First-principles data

Calculations on a (1 0 1) slab of tetragonal NiRuSi4 (P4/mmm) (t_film = 6.4 Å) with GGA-PBE yield a surface formation energy of 1.07 J m⁻². Calculations on a neutral vacancy on the oxygen sublattice (site 2 of 6) in orthorhombic NbO8Zr3 (Pmm2) (24 atoms per supercell) with GGA-PBE (remark: doubtful) yield an average DOS within approximately ±0.4 eV of the Fermi level of 0.312 states/eV per atom. With PET-OMat-S (machine-learned potential), we obtain for a (1 1 0) slab of orthorhombic CoNiSi2 (Pmc21) (t_film = 11.0 Å) a surface formation energy of 1.62 J m⁻². Calculations on orthorhombic Nb2O8RuV (Immm) with GGA-PBEsol (remark: doubtful) yield a volume of 10.9 Å3/atom.